First-principles data

Ba₂PdIr₃O₁₂ [R-3m] was studied in DFT-HSE06, where its calculated band-gap energy equals 0.00 eV.